First-principles data

linear response in PBEsol predicts that ThGeSe in I4/mmm, #139 has an EPC constant λ of 0.46.
r²SCAN's bands fitted to HSE06's (with spin-orbit coupling) gives Hg$_3$SeF$_4$ in Cc, #9 an E$_{CBM}$ − E$_{VBM}$ of the bands used (HSE06+SOC) of 2.56 eV.
r²SCAN+rVV10 predicts that MgHg$_3$S$_4$ in I$\bar{4}$2m, #121 has a volume per atom of 24.8 Å3/atom.
HSE06 predicts that zincblende magnesium selenide has a calculated direct band gap of 3.67 eV and a calculated band gap including spin-orbit coupling of 3.53 eV. As measured, it has a band gap of 4.05 eV (zinc blende, 300 K).